Computed values

[r2SCAN] Sc2OsTl [P4/mmm]: nearest neighbours (Sc–Os) = 2.78 Å, nearest neighbours (Sc–Tl) = 3.15 Å
[r2SCAN] Ca₄Ga₃Sn [Pmm2]: states at the Fermi level per eV per atom of its element (Ca 3d) = 0.37, states at the Fermi level per eV per atom of its element (Ga 4s) = 0.024, states at the Fermi level per eV per atom of its element (Ga 4p) = 0.66, states at the Fermi level per eV per atom of its element (Sn 5s) = 0.017, states at the Fermi level per eV per atom of its element (Sn 5p) = 0.23
[r²SCAN+U] Sr₂GdUO₆ [Fm3̄m]: energy above hull = 138 meV/atom, density = 6.68 g/cm³
[HSE06] Hf2ON2 [P1]: calculated least direct gap = 3.20 eV, calculated band gap with spin-orbit coupling = 3.16 eV, calculated least direct gap with spin-orbit coupling = 3.20 eV
[r2SCAN] K₂YNb₆Cl₁₈ [R3̄]: calculated band gap = 0.36 eV
[r2SCAN] NaRaBO₃ [C2/m]: formation energy = -2.67 eV per atom
[r2SCAN] ScHf [R3̄m]: field gradient Vzz (Sc) = -1.67 ×10²¹ V/m², field gradient's asymmetry (Sc) = 0.00, quadrupole coupling size (Sc) = 8.86 MHz, highest NQR line (Sc) = 1.90 MHz, field gradient Vzz (Hf) = 9.95 ×10²¹ V/m², field gradient's asymmetry (Hf) = 0.00
[r2SCAN] Li₂Ac₃OsO₉ [P3̄m1]: electrons per atom (filled shells, Ac 6d) = 1.0, band centre from the Fermi level (filled shells, Ac 6d) = -3.05 eV, electrons per atom (filled shells, Ac 5f) = 0.4, band centre from the Fermi level (filled shells, Ac 5f) = -2.63 eV, electrons per atom (filled shells, Os 5d) = 4.8, band centre from the Fermi level (filled shells, Os 5d) = -6.33 eV
[r²SCAN+rVV10] Rb₃K₂AuP₂ [R3̄m]: electron density of states mass = 0.27 m_e, effective density of conduction states at 300 K = 3.6e+18 per cm³, distance to the next conduction band = 0.96 eV, hole mass = 2.2 m_e, hole density of states mass = 9.3 m_e, effective density of valence states at 300 K = 7.1e+20 per cm³
[r2SCAN] Sr₂Ag₂NiO₂Se₂ [I4/mmm]: mean Bader charge (Ag) = 0.24 e, mean Bader charge (Sr) = 1.54 e, mean Bader charge (Ni) = 1.11 e, mean Bader charge (O) = -1.38 e, mean Bader charge (Se) = -0.97 e
[r2SCAN] Ho₂Re₃Si₅ [P4/mnc]: states at the Fermi level per eV per atom of its element (Ho 5d) = 0.36, states at the Fermi level per eV per atom of its element (Re 5d) = 0.64, states at the Fermi level per eV per atom of its element (Si 3p) = 0.13
[r2SCAN] Ni₄InSb₁₂ [Im3̄]: states at the Fermi level = 0.54 per eV per atom
[r2SCAN] RhPt₂Cu [P4/mmm]: mean Bader basin volume (Rh) = 13.9 Å³, mean Bader basin volume (Pt) = 16.1 Å³, mean Bader basin volume (Cu) = 9.9 Å³
[r²SCAN+rVV10] C₅H₆N₂O₃ [P2₁/c]: formation energy = -0.38 eV per atom
[r²SCAN+U] MgFeSnF6 [C2]: mean spins with what they induce (Fe) = 4 μB
[r²SCAN+U] Rb₂CdNp₃O₁₂ [P1̄]: nearest neighbours (Np–O) = 1.86 Å, nearest neighbours (Cd–O) = 2.22 Å, nearest neighbours (Rb–O) = 3.01 Å
[r2SCAN] MgZrAu₂ [P4/mmm]: volume = 18.6 Å³ per atom
[r2SCAN] Ba₂PtO₄ [I4₁/acd]: mean Bader basin volume (Ba) = 23.0 Å³, mean Bader basin volume (Pt) = 12.5 Å³, mean Bader basin volume (O) = 12.9 Å³
[r2SCAN] β-NiZn [Pm3̄m]: states at the Fermi level per eV per atom of its element (Ni 3d) = 0.48, states at the Fermi level per eV per atom of its element (Zn 3d) = 0.009
[r²SCAN+SOC] C₁₆H₆F₁₀N₂ [P1̄]: valence spin splitting = 0.00 meV, valence spin splitting coefficient α = 0.00 eV Å, conduction spin splitting = 0.00 meV, conduction spin splitting coefficient α = 0.00 eV Å
[r2SCAN] La₂Rh₃InGe₄ [P4̄m2]: colour CIELAB (L*) = 72, colour CIELAB (a*) = -1, colour CIELAB (b*) = 0.00, colour CIELAB (C*) = 1
[r2SCAN] ScZrAsP [P4/mmm]: bulk modulus = 117 GPa
[r²SCAN+rVV10] K₂NaP [P6₃/mmc]: volume = 29.8 Å³ per atom
[r2SCAN] Hf₃Ti₂Cu₃ [Immm]: field gradient Vzz (Ti) = -2.05 ×10²¹ V/m², field gradient's asymmetry (Ti) = 0.55, quadrupole coupling size (Ti) = 12.2 MHz, highest NQR line (Ti) = 2.54 MHz